formula & symmetry & case & functional & remark & result \\
\hline
reaction SiH3CH3* → CH3* + SiH3* on Si-terminated CoSi2(111) precovered with 3.4 acac per nm² & - & 1.49 nm² cell, acac: acetylacetonate & harmonic transition-state theory on rev-vdW-DF2 & this method missed its lab check on clean surfaces' barriers; the layer has a lower arrangement that the search missed; the surface itself rearranges; the layer rearranges into a higher form than its reference, and a lower one may exist; the barrier may be too low, as DFT didn't follow the whole path & log10 of the probability of reaction per impinging gas molecule at 300 °C, provided the layer does not block it -17.0 \\
α-Al₂O₃ & R3̄c & Cuᵢ–N_O, charge +3, spin 3/2, about C1 symmetry, nucleus: O with 4 Al at 1.89 to 2.17 Å and 1 Cu at 1.93 Å, 2.75 Å from the atom with the most spin & PBEsol on HSE06 geometries & - & ¹⁷O isotropic hyperfine coupling constant -12.5 MHz; ¹⁷O anisotropic HFCC A_aniso (A∥ = A_iso + 2A_aniso) -9.33 MHz; spin-up minus spin-down electron count in the atom's Voronoi cell 0.167 electrons \\
Si(OH)₃–OSi(OH)₂F + H2O (aqueous Si–O cleavage, SiO₂ cluster model) & - & extra explicit H2O: 3, medium: pure water, mechanism: associative & ωB97M-V/SMD//B3LYP-D4 & this method missed its lab check; in ωB97M-V/SMD it lies below a neighboring minimum, so is no barrier from that side & Gibbs free energy of the second transition state (H transfer) relative to the separated reactants at 25 °C 71.4 kJ/mol; G_rel of the 3rd TS (Si–O bond scission with H transfer, T = 25 °C, zero at isolated reactants) 71.5 kJ/mol \\
4H-SiC & - & vanadium substitutional on silicon, lowest-energy configuration for each charge state & HSE06 hybrid DFT & not checked against measurements & defect relaxation volume in charge state +1 at EF = E_VBM 1.9 Å³; Ω_rel for q = +1 with EF at the conduction-band minimum 2.2 Å³; formation energy shift per percent of tensile biaxial (001) strain, q = +1, at EF = EV -91 meV/%; slope of defect formation energy vs. tensile strain, uniaxial stress along [100], charge +1, Fermi level at the valence band edge -36 meV/% \\
Mn-for-Ti substitution at the (101) twin interface in TiSi₂ with the C54 structure & - & A = 0.80 nm² per solute, unit cell set with c > b > a & RPBE & not checked against measurements & change in Griffith work of interfacial separation per solute atom (Rice-Wang, negative if embrittling), solute at the energetically preferred site on either fracture surface -0.69 eV \\
HCOOH(ads) → CHOH(ads) + O(ads) on Rh(211) at a CH₂CHCH₂ precoverage of 2.8 nm⁻² & - & surface cell area 1.07 nm² & harmonic transition-state theory on r2SCAN+rVV10//rev-vdW-DF2 & the same calculation in rev-vdW-DF2 missed its lab check on clean surfaces' barriers; the layer rearranges into a higher form than its reference, and a lower one may exist; the barrier may be too high, as the path starts above the reactants' lowest state; the slab's lower magnetic state isn't used & 300 °C reverse rate constant per site at unit coverages, log10(k/s⁻¹) 5.2 \\
polar orthorhombic (Pca21) HfO2 with Nd on 6.25% of the cation sites and compensating vacancies on 1.56% of the O sites & - & clamped to the polar phase's (111) plane at 0% biaxial strain, in its own lowest orientation, one quasi-random Hf30Nd2O63 cell & HSE06 on r2SCAN+rVV10 geometries & not checked against measurements & energy relative to the polar orthorhombic Pca2_1 film 0.0 meV per formula unit \\
SiHCl2 adsorbed on Si-terminated NiSi2(111) precovered with 5.2 CH2CHCH2 per nm² & - & 1.15 nm² cell & rev-vdW-DF2 & this method missed its lab check on clean surfaces; the surface itself rearranges; the layer has a lower arrangement that the search missed; the search may have missed a lower arrangement of the layer & ΔE_form with HCl, SiH₄ and H₂ gases as the energy reference -1.42 eV; change in adsorbate binding energy from the clean surface (positive = weakened, negative = strengthened) 1.01 eV \\
a-In-Zn-O (cation ratio In:Zn = 1:1) & - & O atom (neighbours Zn at 2.00 Å (which has 4 O), Zn at 2.06 Å (4 O), In at 2.24 Å (6 O), In at 2.29 Å (6 O)), defect-free, melt-quenched sample 6, broadened by 1 eV, energy scale aligned to the experimental peak of ZnO & r2SCAN with a full core hole & such values missed their lab check; a learned potential made the glass & O K-edge XANES onset energy at σ = 0.25 Mb 531.73 eV; E_centroid (O K-edge XAS, 528–548 eV) 538.14 eV; O K-edge XANES peak energy (peak 1 of 3) 533.8 eV; O K-edge NEXAFS peak energy (2nd peak out of 3) 538.3 eV; O K-edge XANES peak position (peak 3 of 3) 542.6 eV \\
CH₃OH(ads) → CH₃O(ads) + H(ads) on Ru(101̄5) at a CO precoverage of 8.9 nm⁻² & - & surface cell area 1.35 nm² & harmonic transition-state theory on rev-vdW-DF2 & this method missed its lab check on clean surfaces' barriers; the layer rearranges into a higher form than its reference, and a lower one may exist; the search may have missed a lower arrangement of the layer; any barrier to entering the layer is left out & log10 of the probability of reaction per impinging gas molecule at 300 °C, provided the layer does not block it -0.3 \\
hydroxylated α-cristobalite SiO₂(101) (single silanols, 4.9 OH/nm²) & - & band of the O-H stretch of hydrogen-bonded OH bonded to Si (one mode per cell) at the reacting site after the step B-O-H* + HfCl4 → B-O-HfCl3* + HCl (earlier: BCl3 binds at O-H and loses Cl as HCl, then H2O replaces the grafted group's Cl with OH, releasing HCl (twice)), cell area 1.6 nm² & rev-vdW-DF2 & not checked against measurements; the product may have lower forms & infrared band strength per cell for out-of-plane polarisation 220 km/mol \\
uncovered Ge(100)-p(2×2) with buckled surface dimers & - & reaction Ti(NMe2)4 → Ti(NMe2)3* + NMe2* (dissociative adsorption), 1.28 nm² surface cell & rev-vdW-DF2//r2SCAN+rVV10 & not checked against measurements & energy of reaction, from isolated reactants to product -1.44 eV; energy of the product at the best site found, relative to the separated reactants -1.78 eV \\